Computed values

Within WC, the hexagonal VPd<sub>3</sub>(0001) surface [P6<sub>3</sub>/mmc] (8.8 Å slab) is found to have a density of states within about 0.2 eV of the Fermi level of 0.847 states/eV per atom, a spin polarisation near the Fermi level of 58.98 % and a largest spin moment on one atom of 1.508 μB.
Within r²SCAN+rVV10, a neutral Ca-on-Cu antisite in SrCaCu2P2 [P-3m1] (24-atom cell) is found to have a density of states within about 0.4 eV of the Fermi level of 0.301 states/eV per atom.